Simulation summary

Ga4S4TeSe (Imm2) | PBEsol | formation energy: -0.61 eV/atom